DFT results

At the DFT (r2SCAN) level, a self-trapped electron in tetragonal Ba3SiO5 (tribarium silicate) (I4/mcm) shows a trapping energy of 0.28 eV, a depth of the level below the bottom of the conduction band of 1.00 eV and an energy cost of the lattice distortion of 0.72 eV.
According to DFT (r2SCAN), a self-trapped electron in orthorhombic In2TiO5 (indium titanate) (Pnma) (remark: no self-trapped carrier was found) has a trapping energy of 0.00 eV.